| Compound | Space group | Theory | Remark | ΔH_mix relative to Ti2CoAl3 (P4/mmm) and Ti2CoGa3 (P4/mmm) [meV atom⁻¹] |
|---|---|---|---|---|
| ordered Ti2CoAl1.5Ga1.5 | I4/mmm | DFT-LDA | doubtful: it includes the strain energy of another functional's geometry | -3.651 |